DFT results

Formula & Symmetry & Case & Method & Calculated bandgap [eV] \\
\hline
Ti$_2$SiC & P4/mmm, #123 & +1% [100] uniaxial strain, lateral dimensions fixed & DFT-LDA & 0.0 \\
AlBAs$_2$ & P-4m2, #115 & - & HSE & 1.4 \\